{"formula": "bismuth niobium oxide (BiNbO₄)", "sg": "I4₁/a, No. 88", "xc": "r2SCAN+rVV10", "formation energy [eV/atom]": -2.3}